formula & system & method & remark & result \\
\hline
α-cristobalite SiO$_2$(101) slab with single (Q3) silanols at a coverage of 4.9 nm⁻² & C atom (in C13H17Hf; bonded to 3 H and C; one of 2 alike) of the adsorbed product of the step O-H* + Hf(MeCp)2Me(OMe) → O-Hf(MeCp)2Me* + MeOH, coverage = 0.61/nm2 & r²SCAN ΔSCF on r²SCAN+rVV10 geometries & not checked against measurements; the product may have lower forms & core-level C 1s binding-energy shift (relative to C bonded to 3 H and C in gaseous Hf(MeCp)2Me(OMe)) -0.32 eV; initial-state part of the C 1s shift (relative to C bonded to 3 H and C in gaseous Hf(MeCp)2Me(OMe)) 0.40 eV \\
a-HfO$_2$ (6.7 OH/nm²) & C atom (in C6H18N3Zr; bonded to 3 H and N; one of 6 alike) of the adsorbed product of the step O-H* + Zr(NMe2)4 → O-Zr(NMe2)3* + HNMe2, coverage = 0.84/nm2 & PBEsol ΔSCF on r²SCAN+rVV10 geometries & not checked against measurements; one small patch, and a learned potential made the glass; the product may have lower forms & C 1s core-level binding-energy shift relative to C bonded to 3 H and N in gaseous Zr(NMe2)4, averaged over 8 such atoms -1.29 eV \\
hydroxylated α-Al$_2$O$_3$(1-102) substrate with 4.1 × 10¹⁴ terminal and 4.1 × 10¹⁴ bridging OH groups per cm² & C atom (bonded to O and 2 C; one of 2 alike) of intact adsorbed acetylacetone (enol), coverage = 0.82/nm2 & r²SCAN ΔSCF on r²SCAN+rVV10 geometries & not checked against measurements; at best metastable, as a reacted form is lower; less sure, as electrons probably drifted into a level that the hole pulls down & C 1s BE shift vs. C bound to O and 2 C in Hacac vapor, r(C–O) 1.25 Å, r(C–C) 1.43–1.50 Å -0.35 eV; final-state (screening) part of the C 1s shift (relative to C bonded to O and 2 C in gaseous Hacac, C-O 1.25 Å, C-C 1.43 to 1.50 Å) -1.19 eV \\